## yttrium orthoaluminate (YAlO$_3$) (space group R-3c), (11-20) facet, d$_{slab}$ = 5.3 Å
optB88-vdW results
remark: doubtful: it includes the strain energy of another functional's geometry
γ$_{surf}$: 1.62 J/m^2

## Mn-Co-Ni compound MnCoNi (space group P3m1), (11-20) facet, d$_{slab}$ = 3.6 Å
PBEsol results
γ$_{surf}$: 2.82 J/m^2

## Cs$_2$PdC$_2$ (cesium palladium carbide) (space group P-3m1), (11-20) facet, d$_{slab}$ = 11.5 Å
PBE results
γ$_{surf}$: 0.22 J/m^2

## NaCl-type thorium monoantimonide(0 0 1) slab, d$_{slab}$ = 12.6 Å
MACE-MPA-0 (machine-learned potential) results
γ$_{surf}$: 0.63 J/m^2

## AsIn$_2$Sb(1 0 0) slab (space group Pmn2$_1$), d$_{slab}$ = 4.5 Å
PBE+D3(BJ) results
remark: doubtful: it includes the strain energy of another functional's geometry
γ$_{surf}$: 0.48 J/m^2

## thortveitite-type magnesium pyroarsenate(1 1 0) slab, d$_{slab}$ = 15.5 Å
r2SCAN results
remark: doubtful: it includes the strain energy of another functional's geometry
γ$_{surf}$: 0.66 J/m^2

## NaTl-type LiCd (space group Fd-3m), (111) surface, 3.8 Å film
PET-OMat-S (machine-learned potential) results
remark: doubtful
γ$_{surf}$: 0.78 J/m^2

## BaCuRuAs$_2$ (barium copper ruthenium arsenide) (space group I-4m2), (1 0 0) facet, d$_{slab}$ = 4.1 Å
MACE-MPA-0 (machine-learned potential) results
γ$_{surf}$: 0.63 J/m^2